CsK2At3 (space group P-3m1), (10-10) surface, 4.5 Å film by DFT-r2SCAN → electron affinity 1.98 eV
MnAl (space group Pm-3m) by r2SCAN+rVV10 → density of states within about 0.4 eV of the Fermi level 0.515 states/eV per atom, spin polarisation near the Fermi level -36.75 %, largest spin moment on one atom 3.339 μB; vs experiment: MnAl (τ, P4/mmm): ordered moment = 1.94 μB (for Mn)
Pt5Ca2P2 (space group P4/mmm), Hf_{Ca} center (16-fold site), 1 in 8 by MGGAC → density of states within about 0.4 eV of the Fermi level 0.261 states/eV per atom
Zn3PdPt2Zr3 (10-10) (space group P-62m), 6.2 Å film by MACE-MPA-0 (machine-learned potential) → surface energy 1.82 J/m²
Hg2SiGeO6 (space group R-3) by M08-HX → onset of strong absorption (10 per μm) 7.415 eV, reflectance at 589 nm 9.457 %, refractive index at 589 nm 1.888, extinction coefficient at 589 nm 0.000, refractive index at 193 nm 2.120, extinction coefficient at 193 nm 0.002
Al5Ag4 (space group C2/m), Pb_{Ag} center (next to 5 Ag and 7 Al), 1 in 12 by revTPSS → density of states within about 0.4 eV of the Fermi level 0.325 states/eV per atom
Sc4SbTe4 (space group C2/m) by MVS → density of states within about 0.4 eV of the Fermi level 0.373 states/eV per atom
Zr3RuZn2 (space group P-3m1), (10-10) surface, 4.0 Å film by DFT-HSE06 → calculated band gap 0.00 eV
Ag2CuPS4 (space group I-4), (100) surface, 13.8 Å film by DFT-PBEsol → surface energy 0.43 J/m²
AgKF3 (100) (space group Pnma), 6.2 Å film by AM05 (remark: doubtful: it includes the strain energy of another functional's geometry) → surface energy 0.22 J/m²
AuNb2C (space group R-3m), Cu_{Au} center, 1 in 7 by DFT-r2SCAN → substitution energy 0.84 eV
Ga2Fe3 (space group R-3m) by BLYP → density of states within about 0.2 eV of the Fermi level 0.608 states/eV per atom, spin polarisation near the Fermi level -35.03 %, largest spin moment on one atom 2.241 μB
Cd2Sn2As3P (space group Fmm2) by DFT-r2SCAN → volume 27.6 Å³ per atom
Eu2O2S (10-11) (space group P-3m1), 5.9 Å film by DFT-HSE06 → ionization energy 2.27 eV
ordered W0.375Mo0.625 (space group P4mm), neutral W_{Mo} center (site 1 of 4), 32-atom cell by DFT-r2SCAN → mean outward shift of the defect site's first shell of neighbours 0.002 Å, largest shift of a host atom 0.003 Å
NaBGeO4 (space group I-4), Pb_{Na} center, 1 in 8 by OFR2 → calculated widest gap near the Fermi level 3.931 eV, calculated gap between filled and empty levels 0.000 eV
ScLu2Mg3N3O3 (space group C2/m) by DFT-HSE06 → bulk modulus 175 GPa
NbLiO2 (space group P63/mmc), Ge_{Li} center, 1 in 8 by DFT-r2SCAN → substitution energy 7.31 eV
Mo3Ti4, film, in (10-11) orientation,, about 11 Å thick ({433} on the underlying cubic axes), with Nb for the outermost Ti by DFT-PBEsol → mean distance to the nearest neighbour 2.633 Å, height between the outermost atoms 10.42 Å, distance from a replaced site to the nearest atom of the rest of the film 2.599 Å
Sr2Rh4ZnSn3 (space group P-4m2) by DFT-HSE06 → bulk modulus 100 GPa
NbZrSb (space group Pnma) by DFT-PBEsol → density of states within about 0.4 eV of the Fermi level 0.495 states/eV per atom
CdGeO3 (001) (space group C2/c), 10.5 Å film by r2SCAN+D3(BJ) → calculated band gap 1.90 eV
PtCuCaGe2 (100) (space group I-4m2), 6.3 Å film by HSE12+SOC (remark: doubtful) → density of states within about 0.2 eV of the Fermi level 0.404 states/eV per atom
Nb3TiSi2 (space group Fmm2) by DFT-PBEsol → density of states within about 0.4 eV of the Fermi level 0.694 states/eV per atom, energy of mixing from Ti2Si and Nb2Si in the I4/mcm structure -14.50 meV/atom
Cu2CoRuTi4 (space group P4mm) by DFT-r2SCAN → density of states within about 0.4 eV of the Fermi level 0.780 states/eV per atom, spin polarisation near the Fermi level -5.02 %, largest spin moment on one atom 1.835 μB
Zn2Mg5Sr (space group Immm), neutral V_{Mg} center (9-fold site), 24-atom cell by DFT-r2SCAN → mean outward shift of the defect site's first shell of neighbours -0.016 Å, largest shift of a host atom 0.180 Å
In5Co (100) (space group I4/mcm), 6.9 Å film by DFT-HSE06 (remark: doubtful: it includes the strain energy of another functional's geometry) → surface energy 0.55 J/m²
InGaAlP3 (space group Cc), (010) surface, 5.9 Å film by DFT-r2SCAN → surface energy 0.97 J/m²
Cu2SrSiS4 (space group I-42m) by DFT-HSE06 → calculated band gap 2.62 eV; vs experiment: Cu2SrSiS4 (trigonal): band gap = 3.04 eV
weberite Ca2Sb2O7 by DFT-PBEsol → formation energy -2.26 eV per atom
Zr4Hf4C7N (space group Cm) by r2SCAN+SOC → density of states within about 0.4 eV of the Fermi level 0.149 states/eV per atom
Mg2Cd2S3Se (space group Cm), (010) surface, 8.2 Å film by PBEsol+D3(BJ) (remark: doubtful: it includes the strain energy of another functional's geometry) → surface energy 0.65 J/m²